{"formula": "GaBPSb", "sg": "Cm, no. 8", "case": "point defect Sn_Sb (site 3 of 3), 1 in every 6 substituted", "xc": "OFR2", "density of states within about 0.4 eV of the Fermi level [states/eV per atom]": 0.104}